Computed values

Q: What does DFT-r2SCAN give for tetragonal Au2Hf (space group I4/mmm, #139)?
A: The enthalpy of formation is -0.60 eV atom⁻¹.